Computed values

According to HSE06-D3(BJ)//r2SCAN+rVV10, the reaction O-H* + MoO2Cl2 → O-MoO2Cl* + HCl at a full inhibitor layer of CF3C2H4SH (bound by CF3C2H4SH + OH* → C3H4SF3* + H2O; 2.7 per nm²) on amorphous Al2O3 with 7.2 OH per nm² (1.11 nm² cell) (remark: not checked against measurements; one patch of a glass that a learned potential made; the slab has a lower form) has a ΔE, separated reactants → adsorbed products of -0.25 eV.